{"formula": "OH-terminated amorphous HfO₂ (6.7 OH nm⁻²)", "case": "reaction [C3H7O]* + Hf(NMe2)4 → NMe2* + [C3H7O]Hf(NMe2)3 (Hf(NMe2)4 = tetrakis(dimethylamido)hafnium) at a full inhibitor layer of isopropanol (bound by iPrOH + OH* → C3H7O* + H2O; 5.0 per nm²), lateral cell area: 1.19 nm²", "xc": "r2SCAN+rVV10", "remark": "not checked against measurements; one patch of a glass that a learned potential made", "reaction energy to the adsorbed products, relative to the separated reactants [eV]": -0.11}
{"formula": "TiN(100) (clean surface)", "case": "reaction RuO4 → RuO3* + O* at a full inhibitor layer of 1-hexyne (bound by BuCCH → C6H9* + ½ H2; 5.6 per nm²), lateral cell area: 1.78 nm²", "xc": "r2SCAN+rVV10", "remark": "not checked against measurements; a surface atom is drawn up, over an unknown barrier; other bonds change too; the inhibitors move aside, over an unknown barrier", "reaction energy to the adsorbed products, relative to the separated reactants [eV]": -6.48}